## dissociation of adsorbed SiH2Br into SiH2* and Br* on Si-terminated C54 TiSi2(111)
r2SCAN+rVV10//rev-vdW-DF2 results
remark: not checked against measurements
surface reaction energy ΔE, each adsorbate in its own cell: -0.14 eV